Bi<sub>2</sub>MnMgS<sub>4</sub>Br<sub>2</sub> (C2/m) / r2SCAN+SOC (remark: not the ground state) / net magnetic moment 0.50 μB/atom
ordered Ta<sub>0.25</sub>Nb<sub>0.75</sub>O<sub>2</sub>(001) surface (Immm), 10.5 Å thick film / r²SCAN / mean distance to the nearest neighbour 1.959 Å / distance between the film's outermost nuclei 9.508 Å / shortest distance between two atoms 1.843 Å
BeCd4SeS4 (P1) / PBEsol / volume 22.8 Å³/atom
Ta5Rh4Pt (P4/mmm) / PBEsol / volume 15.5 Å³/atom